Computed values

Crystal  System  Functional  Remark  ⟨d$_M$–O⟩ for surface μ_3-O [Å]  Average Bader charge on surface O atoms bonded to 3 cations [e]  avg. M–OH bond length (surface OH, bound to 1 cation) [Å]  Mean QTAIM charge of surface OH with 1 nearest-neighbour cation [e]  Average bond length of surface OH bridging 2 metal atoms [Å]  Mean Bader charge of surface μ_2-OH [e]
a free-standing (101) film of 8 cation layers cut from monoclinic (P21/c) HfO2  with 3 H2O taken up on each face per 41 Å² cell  r2SCAN+rVV10  not checked against measurements  2.08  -1.30  2.06  -0.69  2.14  -0.69